Simulation summary

With GGA-PBEsol, we obtain for Ni6SbTe2 (space group I4mm, #107) a mass density of 9.09 g/cc and a density of states at the Fermi level of 0.75 per eV per atom.
Calculations on Lu2MgO4 (space group Fd-3m) with r²SCAN yield a V/N of 13.5 Å3/atom.
With VASP (PBE, half hole), we obtain for the oxygen-bridged dimer H3CO–Si(CH2)(O)–O–Si–CCH at a strain of +2% an O(1s) core-electron binding energy shift of 0.47 eV and a 2p core-level shift (CLS) of the right-hand silicon atom of 1.35 eV.
With VASP (PBEsol with hybrid band edges), we obtain for a crystal of GaSe with phosphorus doping of 10^20.5 per cm³, thermally annealed at 500 °C following 850 °C growth at anion share 1 under hydrogen at 10^−2 bar a log10 of the hole concentration in cm⁻³ of 18.78, a decimal logarithm of the compensation charge density in cm⁻³ of 18.96 and a μ − μ_sat of 0.755 eV.
With LDA against the same structure, we obtain for Zr2RePd (space group Fm-3m) (compare: structure) a total energy in the local density approximation minus that of the lower structure in the attempt's report of 41 meV atom⁻¹.
With r2SCAN+rVV10, we obtain for LuBN2 (space group R-3m) a mass density of 6.77 g/cc, an E_compound − E_competing phases of 159 meV atom⁻¹ and an E_coh per atom of 6.74 eV/atom.
With r2SCAN+rVV10, we obtain for Na2BaCe2As4 (space group R-3m, #166) an enthalpy of formation of -1.19 eV/atom.
Calculations on the NV⁻ center in diamond with Si at the back site under (0, −1, −0.5)% strain with VASP (PBE) yield a ZFS parameter D of 2752 MHz, an E of 114 MHz and a ¹³C dipolar hyperfine coupling b at C1 of 24.0 MHz.
Calculations on RbAlGe (space group P4/nmm) with r²SCAN yield a mass density of 3.70 g/cc, an E_compound − E_competing phases of -56 meV atom⁻¹, an E_coh per atom of 2.98 eV/atom and a density of states at the Fermi level of 0.14 per eV per atom.
With r2SCAN+rVV10, we obtain for the (11-21) surface plane of LaPtPb (space group P-62m, #189) a surface energy γ of 1.05 J/m^2.
With r2SCAN+rVV10, we obtain for TlHfS2 (space group P3m1, #156) a net spin moment of 0.00 Bohr magnetons per atom.
Calculations on the (10-10) surface plane of YRe2 (space group P63/mmc, #194) with GGA-PBE yield an E_vac − EF of 3.17 eV.
Calculations on CaLa3AlSi5 (space group Amm2, #38) with r²SCAN yield an enthalpy of formation of -0.69 eV/atom.
Calculations on Re51Sn (space group P-6, #174) with GGA-PBEsol yield a mass density of 20.97 g/cc and a density of states at the Fermi level of 0.78 per eV per atom.
With r²SCAN, we obtain for BaCuC (space group C2/m) an enthalpy of formation of 0.01 eV/atom.
With GGA-PBE, we obtain for the (102) surface plane of CsCu4Se3 (space group P4/mmm, #123) a surface energy γ of 0.08 J/m^2.